First-principles data

PrRh2Si2 [I4/mmm]
functional: r2SCAN meta-GGA
praseodymium 5d density of states at the Fermi energy per eV per praseodymium atom: 0.83
rhodium 4d density of states at the Fermi energy per eV per rhodium atom: 0.47
silicon 3p density of states at the Fermi energy per eV per silicon atom: 0.29

Co2RuZnN [P4/mmm]
functional: r2SCAN meta-GGA
cobalt 3d density of states at the Fermi energy per eV per cobalt atom: 0.59
ruthenium 4d density of states at the Fermi energy per eV per ruthenium atom: 0.74
zinc 3d density of states at the Fermi energy per eV per zinc atom: 0.004
nitrogen 2p density of states at the Fermi energy per eV per nitrogen atom: 0.16

Zr7As4 [C2/m]
functional: r2SCAN meta-GGA
zirconium 4d density of states at the Fermi energy per eV per zirconium atom: 0.84
arsenic 4s density of states at the Fermi energy per eV per arsenic atom: 0.007
arsenic 4p density of states at the Fermi energy per eV per arsenic atom: 0.075

SrSi6 [Cmcm]
functional: r2SCAN meta-GGA
strontium 4d density of states at the Fermi energy per eV per strontium atom: 0.28
silicon 3p density of states at the Fermi energy per eV per silicon atom: 0.16